Simulation summary

loss of H⁺ from [Co(C3H4N2)(H2O)5]²⁺ to form [Co(C3H4N2)(OH)(H2O)4]⁺ in aqueous solution, ligand, in any protonation state: pyrazole by PBE0-D3(BJ)/SMD//B3LYP-D4 with no outer waters and a literature proton hydration energy (remark: the same calculation in ωB97M-V/SMD missed its lab check; the method's mean absolute error on like measurements is 4.1 log units) => pKa at 25 °C 10.9
clean C54-TiSi2(001), reaction [C2H6N]* + HfCl4 → Cl* + [C2H6N]HfCl3 at a full inhibitor layer of (dimethylamino)trimethylsilane (bound by SiMe3(NMe2) → SiC3H9* + C2H6N*; 1.3 per nm²), lateral cell area 1.57 nm², under 10 Pa of gas by transition-state theory on rev-vdW-DF2//r2SCAN+rVV10 (remark: not checked against measurements; from a constrained structure, not a true saddle; the slab has a lower form; the top may be a constrained point on the way into the layer; with estimated vibrations) => log10 of the net rate per site in s⁻¹, ignoring competing reactions (150 °C) 2.3, log10 of the net rate per site in s⁻¹, ignoring competing reactions (250 °C) 3.6, log10 of the net rate per site in s⁻¹, ignoring competing reactions (350 °C) 3.1
initially bare Al(111), after adsorbing 14.5 N per nm², removal of one surface atom as Al(g), 0.83 nm² cell by r2SCAN+rVV10 (remark: not checked against measurements; a rebuilt layer, which a real surface needn't reach; an upper bound) => removal energy (at the easiest site found, with any ligands taken from the surface) 4.83 eV
monoclinic HfO2 (P21/c), Sc on Hf's site next to interstitial H, net spin 1 μB at charge +1 and 0 μB at charge 0 by DD-r2SCAN (remark: such values missed their lab check) => effective phonon energy (charge +1, along the +1/0 configuration coordinate) 26 meV, relaxation energy (charge 0, from the geometry of charge +1) 1.38 eV, Huang Rhys factor (charge 0, from the geometry of charge +1) 42, effective phonon energy (charge 0, along the +1/0 configuration coordinate) 29 meV, emission width at 0 K (electron capture at charge +1) 0.54 eV